DFT results

Within r2SCAN+U, orthorhombic BiCrO₃ is found to have a distance to the next valence band of its spin of 0.00 eV.